Calculated properties

VS2 (I-4m2, #119)
functional: r²SCAN
mass density: 3.49 g/cm3
E_hull (compound itself excluded from the hull): 63 meV per atom
cohesive energy E_c: 4.51 eV per atom

Cu2Si2As3P (C2, #5)
functional: r²SCAN
mass density: 4.65 g/cm3
E_hull (compound itself excluded from the hull): 51 meV per atom
cohesive energy E_c: 3.72 eV per atom
D(E_F): 0.51 per eV per atom

Re3Os4Pt (P-6m2, #187)
functional: r²SCAN
mass density: 21.95 g/cm3
E_hull (compound itself excluded from the hull): 25 meV per atom
cohesive energy E_c: 7.71 eV per atom
D(E_F): 0.38 per eV per atom

HgAl2BiSbTe (Cm, #8)
functional: r2SCANh
mass density: 6.11 g/cm3
E_hull (compound itself excluded from the hull): 93 meV per atom

alpha-GeTe (R3m, #160)
functional: r2SCAN+D4
mass density: 5.94 g/cm3
E_hull (compound itself excluded from the hull): 20 meV per atom
experiment: density 6.14 g/cm³

Sr3Ni2Ge2H3F (Imm2, #44)
functional: r²SCAN
mass density: 4.77 g/cm3
cohesive energy E_c: 3.83 eV per atom
D(E_F): 0.203 per eV per atom

Mo3O8 (Cmmm, #65)
functional: r²SCAN
mass density: 4.72 g/cm3
E_hull (compound itself excluded from the hull): 32 meV per atom
cohesive energy E_c: 5.68 eV per atom
D(E_F): 0.24 per eV per atom

cubic CsK2Sb
functional: r2SCAN+rVV10
mass density: 3.54 g/cm3
E_hull (compound itself excluded from the hull): -33 meV per atom
cohesive energy E_c: 1.95 eV per atom